Simulation summary

compound & system & functional & remark & effective coordination number in cation layer 1 (counted from the face with the higher vacuum level) & effective coordination number in cation layer 2 (counted from the face with the higher vacuum level) & effective coordination number in cation layer 3 (counted from the face with the higher vacuum level) \\
\hline
antipolar Pbca ZrO₂ (100) slab in vacuum (3 cation layers) & clean slab, indexed to a 10.1 × 5.3 × 5.1 Å bulk cell & r²SCAN+rVV10 & not checked against measurements; it may have no barrier to the lower form; only metastable & 4.4 & 6.6 & 5.2 \\